Computed values

formula	space group	system	theory	remark	principal ⁷⁵As hyperfine value (smallest in size) [MHz]	principal ⁷⁵As hyperfine value (middle in size) [MHz]	principal ⁷⁵As hyperfine value (largest in size) [MHz]
beta-Ga2O3	#12	As on the O site, charge +2, spin 1/2, on the O site with 3 Ga at a mean 1.91 Å, about C1 symmetry, nucleus: As with 1 O at 1.83 Å and 2 Ga at 2.31 to 2.48 Å, part of the defect and with the most spin	HSE06	this charge is never the stable one; the isotropic part lacks core polarization; in a test radical the isotropic part was over 25% off the all-electron value	-175	-186	539
wurtzite AlN	P63mc	As on N's site, charge +2, spin 1, about Cs symmetry, nucleus: As with 4 Al at 2.31 to 2.49 Å, part of the defect and with the most spin	HSE06	the isotropic part lacks core polarization; in a test radical the isotropic part was over 25% off the all-electron value	117	117	-199
zinc-blende GaAs	#216	interstitial C, charge 0, spin 1, about Cs symmetry, nucleus: As with 4 Ga at 2.43 to 2.45 Å, 3.48 Å from the atom with the most spin, mean of 4 alike	HSE06	the isotropic part lacks core polarization; in a test radical the isotropic part was over 25% off the all-electron value	26.6	27.3	42.3
4H-SiC	-	defect pair of As on the Si site and interstitial H, 4H polytype, charge +1, spin 1/2, on the quasi-cubic site of Si, about Cs symmetry, nucleus: As with 3 C at 1.92 Å, part of the defect and with the most spin	HSE06	this charge is never the stable one; the isotropic part lacks core polarization; in a test radical the isotropic part was over 25% off the all-electron value	1450	1453	1932